DFT results

WMoSi4, slab model of the (010) surface, approximately 8 Å in thickness, {001}-oriented in the parent tetragonal frame, germanium in place of the outermost silicon | revPBE+SOC (remark: doubtful) | N(E) within ~0.2 eV of EF: 0.580 states/eV per atom